First-principles data

amorphous SiO2 with 4.1 OH per nm², reaction O-H* + O-Mn(EtCp)* → (O)2Mn* + EtCpH (later ligand exchange; following O-H* + Mn(EtCp)2 → O-Mn(EtCp)* + EtCpH; the grafted Mn is bonded to one O and one OH of the surface), 1.45 nm² cell / HSE06-D3(BJ)//r2SCAN+rVV10 (remark: not checked against measurements; one patch of a glass that a learned potential made; the reference surface isn't in its lowest form) / desorption energy of the gaseous product: 1.29 eV